Calculated properties

Calculations on Ni<sub>3</sub>SnSi<sub>2</sub> (nickel tin silicide) (space group Cmc2<sub>1</sub>) with GGA-PBE yield a net magnetic moment μ of 0.00 μB per atom.
Calculations on Cu2Te (space group C2/m) with r²SCAN yield a net magnetic moment μ of 0.00 μB per atom.
With r2SCAN+U, we obtain for Sr2MnAlO5 (space group Ima2) a net magnetic moment μ of 0.00 μB per atom.
With r2SCAN+D4, we obtain for C<sub>8</sub>H<sub>8</sub>S<sub>3</sub> (space group P1) a net magnetic moment μ of 0.00 μB per atom.
Calculations on the Y-Fe-Pt compound YFe<sub>3</sub>Pt<sub>2</sub> (space group P6/mmm) with GGA-PBE yield a net magnetic moment μ of 0.00 μB per atom.
With r²SCAN, we obtain for TiPdSi (titanium palladium silicide) (space group P-62m) a net magnetic moment μ of 0.00 μB per atom.
With r2SCANh, we obtain for Ba<sub>2</sub>S<sub>2</sub>O<sub>7</sub> (space group Pm) a net magnetic moment μ of 0.00 μB per atom.
With GGA-PBE, we obtain for wurtzite zinc telluride a net magnetic moment μ of 0.00 μB per atom.
With r2SCAN+rVV10, we obtain for RbInTe<sub>3</sub> (rubidium indium telluride) (space group P2<sub>1</sub>/c) a net magnetic moment μ of 0.00 μB per atom.
Calculations on BaCaTa<sub>2</sub>O<sub>6</sub> (barium calcium tantalum oxide) (space group P4/mmm) with r²SCAN yield a net magnetic moment μ of 0.00 μB per atom.
Calculations on Ti4Re3Pt (space group Im-3m) with GGA-PBE yield a net magnetic moment μ of 0.00 μB per atom.
Calculations on MgAs<sub>4</sub> (magnesium arsenide) (space group P4<sub>1</sub>2<sub>1</sub>2) with r2SCAN+rVV10 yield a net magnetic moment μ of 0.00 μB per atom.
Calculations on CoMnFeO4 (space group Pnma) with r2SCAN+U yield a net magnetic moment μ of 0.86 μB per atom.
With r²SCAN, we obtain for LuYRh<sub>4</sub>B<sub>4</sub> (lutetium yttrium rhodium boride) (space group F222) a net magnetic moment μ of 0.00 μB per atom.
Calculations on double perovskite Cs2AgInF6 (space group Fm-3m) with PBE0 yield a net magnetic moment μ of 0.00 μB per atom.
Calculations on Ti2NbRu (space group P4/nmm) with GGA-PBEsol yield a net magnetic moment μ of 0.00 μB per atom.
Calculations on the La-Os-In compound La<sub>3</sub>OsIn (space group Pm-3m) with r²SCAN yield a net magnetic moment μ of 0.00 μB per atom.
With HSEsol, we obtain for RbPb<sub>2</sub>Br<sub>5</sub> (rubidium lead bromide) (space group Cmmm) a net magnetic moment μ of 0.00 μB per atom.
With GGA-PBE, we obtain for antiperovskite Ca3SnO (space group Pm-3m) a net magnetic moment μ of 0.00 μB per atom.
Calculations on TlNbO<sub>3</sub> (thallium metaniobate) (space group Fd-3m) with r2SCAN+rVV10 yield a net magnetic moment μ of 0.00 μB per atom.
Calculations on the Gd-Hf-Al compound GdHfAl<sub>6</sub> (space group I4mm) with r²SCAN yield a net magnetic moment μ of 0.00 μB per atom.
With r²SCAN, we obtain for Ca<sub>2</sub>CrReO<sub>6</sub> (calcium chromium rhenium oxide) (space group P2<sub>1</sub>/c) a net magnetic moment μ of 0.10 μB per atom.
Calculations on Sm7Ag33In8 (space group R3m) with r²SCAN (remark: 4f moments left out) yield a net magnetic moment μ of 0.00 μB per atom.
Calculations on Li2SiO3 (space group C2/c) with r²SCAN yield a net magnetic moment μ of 0.00 μB per atom.
With r2SCAN+rVV10, we obtain for Cs<sub>2</sub>PdSe<sub>4</sub> (cesium palladium selenide) (space group C2/m) a net magnetic moment μ of 0.00 μB per atom.
Calculations on Mn<sub>9</sub>Al<sub>2</sub>Si<sub>8</sub>O<sub>24</sub>(OH)<sub>8</sub> (space group P-1) with r2SCAN+U+rVV10 (remark: the magnetic order is undecided) yield a net magnetic moment μ of 0.08 μB per atom.
Calculations on NaCaAsO4 (space group Pnma) with r²SCAN yield a net magnetic moment μ of 0.00 μB per atom.
Calculations on YZnSn (space group P63/mmc) with r²SCAN yield a net magnetic moment μ of 0.00 μB per atom.
Calculations on LuFe3Co2 (space group P6/mmm) with GGA-PBE yield a net magnetic moment μ of 1.67 μB per atom.
With r2SCAN+rVV10, we obtain for Ba<sub>3</sub>FeS<sub>5</sub> (barium iron sulfide) (space group I4/mcm) a net magnetic moment μ of 0.44 μB per atom.
With GGA-PBE, we obtain for K<sub>2</sub>NaTlAs<sub>2</sub> (potassium sodium thallium arsenide) (space group Ibam) a net magnetic moment μ of 0.00 μB per atom.
With r2SCAN+rVV10, we obtain for Na2LiAs (space group F-43m) a net magnetic moment μ of 0.00 μB per atom.